Computed values

tetragonal Tl₂SnTe [I4̄2d] by SevenNet-0 (machine-learned potential) -> formation energy per atom -0.01 eV per atom
tetragonal Hf₂NbIn [P4/mmm] by OFR2 -> formation energy per atom -0.17 eV per atom
cubic RuRh₂In [Fm3̄m] by HSE06 -> formation energy per atom -0.24 eV per atom
tetragonal Zr₂TaIr [P4₂/mmc] by r2SCAN -> formation energy per atom -0.47 eV per atom
monoclinic ordered BeHg₂Te₀.₅Se₂.₅ [Cm] by r2SCAN -> formation energy per atom -0.42 eV per atom
cubic FeCu₄In [F4̄3m] by GAM (remark: not the ground state) -> formation energy per atom 0.12 eV per atom
orthorhombic GaAlBSb₃ [Imm2] by LDA -> formation energy per atom 0.15 eV per atom
tetragonal TaNb₂Pt₃ [P4/mmm] by HSE06 (remark: doubtful: it includes the strain energy of another functional's geometry) -> formation energy per atom -0.77 eV per atom
tetragonal gallium vanadate (GaVO₄) [I4̄] by BLYP -> formation energy per atom -2.28 eV per atom
monoclinic ordered CaHf₀.₅Zr₀.₅As₂ [P2/m] by HSE06 -> formation energy per atom -1.33 eV per atom
orthorhombic ordered Ga₀.₂₅Al₀.₂₅In₀.₅P₀.₂₅As₀.₇₅ [Pmm2] by HSE06 -> formation energy per atom -0.43 eV per atom
rhombohedral LiAl₂NbO₆ [R3] by PBEsol -> formation energy per atom -2.78 eV per atom